{"compound": "alpha-molybdenum disilicide", "space_group": "I4/mmm, no. 139", "system": "compare: mixture", "method": "RPBE against the same mixture", "RPBE formation energy with respect to the mixture of competing phases [meV/atom]": -144}
{"compound": "SnCo2Se4", "space_group": "P-42m, no. 111", "method": "r2SCAN meta-GGA", "largest atomic magnetic moment [Bohr magnetons]": 2.25, "μ_0M [T]": 0.00, "energetic preference for ferromagnetism over the lowest-lying alternative ordering [meV per magnetic atom]": -132.3}
{"compound": "Mn4Li9Ge3O16", "space_group": "R3, no. 146", "method": "r2SCAN meta-GGA", "mean atomic volume [Å3/atom]": 8.7}
{"compound": "Hf2LuCsO6", "space_group": "Immm, no. 71", "method": "r2SCAN+rVV10", "E_hull (compound itself excluded from the hull) [meV/atom]": 41}
{"compound": "CsAgFeF6", "space_group": "C2/c", "method": "r2SCAN+U", "mass density [g/cm3]": 4.42, "E_hull (compound itself excluded from the hull) [meV/atom]": 2}
{"compound": "GaMnLi3O4", "space_group": "P-42c, no. 112", "method": "r2SCAN meta-GGA", "formation energy per atom [eV/atom]": -2.01}
{"compound": "AlCdCl5", "space_group": "I-4, no. 82", "method": "HSEsol", "calculated band gap [eV]": 4.43}
{"compound": "Ta3CuS6", "space_group": "Cm, no. 8", "method": "r2SCAN meta-GGA", "mass density [g/cm3]": 7.23, "cohesive energy (E_coh) [eV/atom]": 5.67, "DOS at the Fermi level [per eV per atom]": 0.489}